Formula, Space group, Case, Theory, Remark, Result
rhombohedral In2GaAlSb4, "R3m, no. 160", -, AM05, -, formation energy from the elements -0.08 eV/atom
MoGaO3, P21/m, -, PBEsol+DMFT, not the ground state, largest lasting magnetic moment of any d shell in the paramagnetic regime 2.773 Bohr magnetons; largest unscreened (instantaneous) d-shell local moment 2.934 Bohr magnetons
tetragonal Al4P2AsSb, "P-4m2, no. 115", -, DFT-PBEsol, doubtful, low-frequency dielectric constant 11.7
L12 TiPt3, "Pm-3m, no. 221", at 4 gigapascals, DFT-HSE06, -, D(E) averaged from about 0.2 eV below to about 0.2 eV above E_F 0.201 states/eV per atom; avg. Fermi velocity v_F 3.802 10⁵ m/s
tetragonal TiCuGeSi, "P4/nmm, no. 129", -, SevenNet-l3i5 (machine-learned potential), -, formation energy from the elements -0.40 eV/atom
orthorhombic Pb3Ge2Se2Te3, "Imm2, no. 44", at the lattice parameters of Pb3Sn2Se2Te3, DFT-r2SCAN, -, lowest q = 0 optical phonon frequency ν_opt (minus sign if imaginary) -120.4 cm^-1
tetragonal Zn2LaInSi, "I4mm, no. 107", -, PET-OMat-S (machine-learned potential), -, volume 21.2 Å3/atom
tetragonal Al2SnSe, "I-42d, no. 122", "+3% equibiaxial strain in (110), other strain components zero", DFT-HSE06, -, computed lowest direct bandgap 1.255 eV
AlB2P2As, Imm2, -, DFT-HSE06, -, computed E_g 0.95 eV
Y2Ga, I4/mcm, -, DFT (LDA), doubtful: it includes the strain energy of another functional's geometry, formation energy from the elements -0.40 eV/atom
orthorhombic Mo3RhAl4, "Cmmm, no. 65", -, BEEF-vdW, -, volume 15.0 Å3/atom
CaH2, Fm-3m, -, DFT-r2SCAN, -, incompressibility 46 GPa
MoPd2, Cmcm, -, WC, -, computed E_g 0.00 eV
orthorhombic HfNbRuCu, "Pmmm, no. 47", -, DFT-HSE06, without LO-TO splitting, highest-frequency Γ mode without LO–TO splitting 223 cm^-1
rhombohedral V4Cr, "R-3m, no. 166", at 12 gigapascals, DFT-r2SCAN, without LO-TO splitting, highest-frequency Γ mode without LO–TO splitting 306 cm^-1
hexagonal PtZnAg2, "P-6m2, no. 187", -, DFT-r2SCAN, -, formation energy from the elements -0.05 eV/atom